First-principles data

Within r²SCAN on HSE06 geometries, Ga-site Al neighboring Ga-site Mn (AlGa–MnGa) in wurtzite gallium nitride (charge 0, spin 2, about Cs symmetry, nucleus: Ga with 4 N at 1.95 Å, 3.18 Å from the atom with the most spin, mean of 2 alike) (remark: the sign means little, as η is near 1) is found to have an e²qQ/h for ⁶⁹Ga of -2.14 MHz.
Within r²SCAN on HSE06 geometries, Ga-site Re (ReGa) in beta-gallium oxide (charge +2, spin 1, on the Ga site with 6 O at a mean 2.00 Å, about C1 symmetry, nucleus: Ga with 4 O at 1.81 to 1.90 Å, 3.42 Å from the atom with the most spin) is found to have an e²qQ/h for ⁶⁹Ga of 29.9 MHz and a spin-up minus spin-down electron count in the atom's Voronoi cell of 0.006 electrons.
Sn-site Ga neighboring Sn-site Zn (GaSn–ZnSn) in rutile tin dioxide (charge -2, spin 1/2, about Cs symmetry, nucleus: Ga with 6 O at 1.93 to 2.09 Å, part of the defect, 2.09 Å from the atom with the most spin) was studied in r²SCAN on HSE06 geometries, where its e²qQ/h for ⁶⁹Ga equals -7.26 MHz and its spin-up minus spin-down electron count in the atom's Voronoi cell equals -0.008 electrons.
Within PBEsol on HSE06 geometries, Tc on Ga's site in InGaZnO4 (P2/m) (Ga and Zn ordered in rows, charge 0, spin 2, about Cs symmetry, nucleus: Ga with 5 O at 1.84 to 2.23 Å, 3.41 Å from the atom with the most spin, mean of 2 alike) is found to have an e²qQ/h for ⁶⁹Ga of 14.0 MHz and a spin-up minus spin-down electron count in the atom's Voronoi cell of 0.017 electrons.